Computed values

At the r2SCAN+rVV10 shifted to the HSE06 gap level, CdK2Br4 in P21, monoclinic shows a refractive index along the b axis at 589 nm of 1.76, a principal index of refraction at λ = 589 nm with vibration direction 6° from c of 1.76 and a n (λ = 589 nm, E nearly ⊥ bc) of 1.77.

According to r2SCAN shifted to the HSE06 gap, Li2CoCrS4 in C2/m has a n (λ = 589 nm, E nearly ⊥ bc) of 3.23, a refractive index n at 3° from [010] (λ = 589 nm) of 3.82 and a principal index of refraction at λ = 589 nm with vibration direction 6° from c of 3.92.

At the r2SCAN shifted to the HSE06 gap level, Mo3Bi10O24 in C2, monoclinic shows a principal index of refraction at λ = 589 nm with vibration direction 4° from c of 2.34, a refractive index along the b axis at 589 nm of 2.35 and a n (λ = 589 nm, E nearly ⊥ bc) of 2.36.

According to r2SCAN+U+rVV10 shifted to the HSE06 gap, (H3O)FeMo2O8·2H2O in P1 has a refractive index n at 31° from [010] (λ = 589 nm) of 1.90, a refractive index at 589 nm in a direction 32° from the a axis of 1.94 and a principal index of refraction at λ = 589 nm with vibration direction 28° from c of 2.02.

According to r2SCAN+U shifted to the HSE06 gap, TlCeC2O6 in C2/c, monoclinic has a principal index of refraction at λ = 589 nm with vibration direction 22° from c of 1.67, a refractive index along the b axis at 589 nm of 1.77 and a refractive index at 589 nm in a direction 44° from the a axis of 1.80.

At the r2SCAN+rVV10 shifted to the HSE06 gap level, ZnRb2Cl4 in Pnma, orthorhombic shows an a-axis refractive index at 589 nm of 1.66, a refractive index along the b axis at 589 nm of 1.65 and a refractive index n_c at 589 nm of 1.65.

According to r2SCAN+rVV10 shifted to the HSE06 gap, C12H24CdN10O10 in P-1 has a refractive index n at 30° from [010] (λ = 589 nm) of 1.49, a principal index of refraction at λ = 589 nm with vibration direction 50° from c of 1.82 and a principal index of refraction at λ = 589 nm with vibration direction 44° from c of 1.86.

At the r2SCAN shifted to the HSE06 gap level, Mo6HfCs8O24 in C2/m, monoclinic shows a refractive index at 589 nm in a direction 52° from the a axis of 1.84, a refractive index along the b axis at 589 nm of 1.85 and a principal index of refraction at λ = 589 nm with vibration direction 33° from c of 1.87.

According to r2SCAN+rVV10 shifted to the HSE06 gap, C15H9NO6 in P-1, triclinic has a refractive index at 589 nm in a direction 60° from the a axis of 1.65, a principal index of refraction at λ = 589 nm with vibration direction 31° from c of 2.15 and a refractive index n at 21° from [010] (λ = 589 nm) of 2.31.

At the r2SCAN+rVV10 shifted to the HSE06 gap level, C14H12ClN5 in P-1, triclinic shows a refractive index at 589 nm nearly normal to the ab plane of 1.76, a refractive index n at 41° from [010] (λ = 589 nm) of 1.89 and a refractive index at 589 nm in a direction 45° from the a axis of 1.94.

At the r2SCAN+rVV10 shifted to the HSE06 gap level, KNa2BiBr6 in R3 shows a n_⊥c (λ = 589 nm) of 1.98 and a refractive index n_c at 589 nm of 1.97.

According to r2SCAN shifted to the HSE06 gap, Na2S in P63/mmc, hexagonal has a n_⊥c (λ = 589 nm) of 2.03 and a refractive index n_c at 589 nm of 2.04.

At the r2SCAN shifted to the HSE06 gap level, Ca2VO4Cl in Pbcm shows an a-axis refractive index at 589 nm of 1.94, a refractive index along the b axis at 589 nm of 1.90 and a refractive index n_c at 589 nm of 1.93.

According to r2SCAN+U+rVV10 shifted to the HSE06 gap, Cd3VCl8 in R-3m has a n_⊥c (λ = 589 nm) of 1.92 and a refractive index n_c at 589 nm of 1.85.

According to r2SCAN+U shifted to the HSE06 gap, MnLuLiO3 in Cmcm, orthorhombic has an a-axis refractive index at 589 nm of 2.00, a refractive index along the b axis at 589 nm of 1.80 and a refractive index n_c at 589 nm of 1.99.

At the r2SCAN+U shifted to the HSE06 gap level, ZnMnAs2O7 in P21/c shows a principal index of refraction at λ = 589 nm with vibration direction 44° from c of 1.83, a refractive index at 589 nm in a direction 17° from the a axis of 1.85 and a refractive index along the b axis at 589 nm of 1.86.

At the r2SCAN+rVV10 shifted to the HSE06 gap level, NbLiKBr6 in C2/c, monoclinic shows a principal index of refraction at λ = 589 nm with vibration direction 35° from c of 1.91, a refractive index along the b axis at 589 nm of 1.93 and a refractive index at 589 nm in a direction 35° from the a axis of 1.94.

At the r2SCAN+rVV10 shifted to the HSE06 gap level, KPrGeS4 in P21 shows a refractive index at 589 nm nearly normal to the ab plane of 2.25, a refractive index along the b axis at 589 nm of 2.30 and a refractive index at 589 nm in a direction 7° from the a axis of 2.35.

According to r2SCAN+rVV10 shifted to the HSE06 gap, Hf2ZnNa2Se6 in C2/m, monoclinic has a refractive index along c* at a wavelength of 589 nm of 2.65, a refractive index along the b axis at 589 nm of 3.30 and an a-axis refractive index at 589 nm of 3.40.

According to r2SCAN shifted to the HSE06 gap, Cr2InTlO8 in C2/m, monoclinic has a n (λ = 589 nm, E nearly ⊥ bc) of 2.11, a refractive index along the b axis at 589 nm of 2.19 and a principal index of refraction at λ = 589 nm with vibration direction 5° from c of 2.21.

At the r2SCAN shifted to the HSE06 gap level, IrRbO4 in C2/c, monoclinic shows a refractive index along the b axis at 589 nm of 2.03, a refractive index n_c at 589 nm of 2.33 and a n(589 nm) for E ⊥ bc of 2.53.

At the r2SCAN+U shifted to the HSE06 gap level, Fe2BiBa3O8 in P-3m1, trigonal shows a n_⊥c (λ = 589 nm) of 2.58 and a refractive index n_c at 589 nm of 2.64.

At the r2SCAN+rVV10 shifted to the HSE06 gap level, SnAg2Cl4 in I41/amd, tetragonal shows a n_⊥c (λ = 589 nm) of 2.25 and a refractive index n_c at 589 nm of 2.31.

At the r2SCAN shifted to the HSE06 gap level, AgBS2 in R3c, rhombohedral shows a n_⊥c (λ = 589 nm) of 2.54 and a refractive index n_c at 589 nm of 2.11.

At the r2SCAN shifted to the HSE06 gap level, La(HCO2)3 in R3m, rhombohedral shows a n_⊥c (λ = 589 nm) of 1.71 and a refractive index n_c at 589 nm of 1.69.

At the r2SCAN shifted to the HSE06 gap level, PbZnCs2 in Cmcm, orthorhombic shows an a-axis refractive index at 589 nm of 2.69, a refractive index along the b axis at 589 nm of 4.44 and a refractive index n_c at 589 nm of 3.77.

At the r2SCAN shifted to the HSE06 gap level, CuYS2 in P2/m, monoclinic shows a principal index of refraction at λ = 589 nm with vibration direction 7° from c of 2.82, a refractive index along the b axis at 589 nm of 2.92 and a n (λ = 589 nm, E nearly ⊥ bc) of 2.99.

According to r2SCAN shifted to the HSE06 gap, CdSeO3 in P21/c, monoclinic has a refractive index n_c at 589 nm of 1.84, a refractive index along the b axis at 589 nm of 1.85 and a n(589 nm) for E ⊥ bc of 1.93.

According to r2SCAN+rVV10 shifted to the HSE06 gap, InPuSnBr6 in P-31c has a n_⊥c (λ = 589 nm) of 2.12 and a refractive index n_c at 589 nm of 2.06.

According to r2SCAN shifted to the HSE06 gap + SOC, Tl6AtBr5 in C2/m has a refractive index at 589 nm in a direction 45° from the a axis of 2.66, a principal index of refraction at λ = 589 nm with vibration direction 24° from c of 2.69 and a refractive index along the b axis at 589 nm of 2.70.

According to r2SCAN+rVV10 shifted to the HSE06 gap, Li2Ba3Cd2As4 in P-3m1 has a n_⊥c (λ = 589 nm) of 3.79 and a refractive index n_c at 589 nm of 3.70.

At the r2SCAN+rVV10 shifted to the HSE06 gap level, Cs3Ge2Br3Cl4 in Imm2, orthorhombic shows an a-axis refractive index at 589 nm of 2.69, a refractive index along the b axis at 589 nm of 2.14 and a refractive index n_c at 589 nm of 2.11.